gas-phase ion-pair formation e⁻ + WO(NMe2) → WO⁻ + NMe2⁺ (rearranged) + e⁻ by r2SCAN-D4//ωB97X-D3(BJ) (remark: not checked against measurements) -> thermochemical threshold energy at 0 K 8.70 eV
α-GaN, (Li_Ga + As_N) complex, charge +1, spin 1/2, about C1 symmetry, nucleus: Ga with 3 N at 1.91 to 1.94 Å and 1 As at 2.46 Å, 2.46 Å from the atom with the most spin by r2SCAN on HSE06 geometries (remark: a lower, rearranged state exists; the isotropic part lacks core polarization; in a test radical the isotropic part was over 25% off the all-electron value) -> isotropic ⁶⁹Ga hyperfine coupling a 36.9 MHz, axial ⁶⁹Ga hyperfine coupling b (A∥ = a + 2b) 16.0 MHz
4H-SiC (space group P63mc), Mg on Si's site next to Si on C's site, 4H polytype, charge +1, spin 1/2, on the hexagonal site of Si and the quasi-cubic site of C, about Cs symmetry, nucleus: Mg with 6 C at 1.97 to 2.59 Å and 5 Si at 2.32 to 2.54 Å, part of the defect, 2.46 Å from the atom with the most spin by r2SCAN on HSE06 geometries (remark: this charge is never the stable one; the isotropic part lacks core polarization) -> isotropic ²⁵Mg hyperfine coupling a 0.49 MHz, axial ²⁵Mg hyperfine coupling b (A∥ = a + 2b) -0.27 MHz
AlCl3 adsorbed on Al-terminated θ-CuAl2(001) precovered with 3.8 (Cp) per nm², 1.83 nm² cell by RPBE//rev-vdW-DF2 (remark: the same calculation in rev-vdW-DF2 missed its lab check on clean surfaces; the surface itself rearranges; the search may have missed a lower arrangement of the layer; the clean surface's cell may differ in width; it binds differently on the clean surface) -> change in adsorption energy from the clean surface (positive if weaker) 0.65 eV
TiC (space group No. 225), Pd diffusion by exchange with a vacancy, on the C sublattice, in a pair with one C vacancy by RPBE on r2SCAN geometries (remark: the same calculation in r2SCAN missed its lab check) -> activation energy of diffusion at a fixed vacancy concentration 2.35 eV
rutile SnO2 (space group P42/mnm), F on O's site next to Ga on Sn's site, charge +1, spin 1/2, about Cs symmetry, nucleus: Sn with 6 O at 2.05 to 2.10 Å, 4.71 Å from the atom with the most spin, mean of 2 alike by PBEsol on HSE06 geometries (remark: the isotropic part lacks core polarization) -> isotropic ¹¹⁹Sn hyperfine coupling a 30.9 MHz, axial ¹¹⁹Sn hyperfine coupling b (A∥ = a + 2b) -0.52 MHz
wurtzite AlN (space group P63mc), Sb on N's site, charge +2, spin 1, about Cs symmetry, nucleus: Sb with 4 Al at 2.44 to 2.56 Å, part of the defect and with the most spin by DD-PBE0 on HSE06 geometries -> quadrupole coupling eQVzz/h of ¹²¹Sb 821 MHz, net spin on the atom (in its Voronoi cell) 0.874 electrons
amorphous In-Ga-Zn oxide (In:Ga:Zn = 1:4:1), O atom (bonded to 2 Ga and 1 Zn; 3.33 Å from the defect) at an O vacancy holding two H (charge +2; as one H on metal and a hydroxyl; the missing O was bonded to 2 Ga and 1 Zn; nearest metals Ga at 1.9 Å, Ga at 2.2 Å, Zn at 2.6 Å, Ga at 3.0 Å and Ga at 3.6 Å) by HSE06 on r2SCAN geometries (remark: such values missed their lab check; a learned potential made the glass) -> quadrupole coupling C_Q of ¹⁷O 5.90 MHz